DFT-HSE06 predicts that BiSbSe2S (space group R3m) has a computed lowest direct bandgap of 0.55 eV. DFT-PBEsol predicts that ZrHfS (space group P-6m2) has a net magnetic moment μ of 0.00 μ_B/atom.